DFT results

| Crystal | Space group | System | Functional | Remark | Limiting driving force for water splitting at pH 7 on the most stable surface (G0W0) [eV] |
|---|---|---|---|---|---|
| RbPb2I4Br | C2/m | (001) surface | band alignment in G0W0 (on r2SCAN's bands) | about 1.3 eV less on a face of like energy | 1.03 |